## Cd2Sb2Te5 in P-3m1
PBE+D3(BJ) results
volume: 29.3 Å³ per atom

## C3NbTa2 in P-3m1
r²SCAN results
bulk modulus: 329 GPa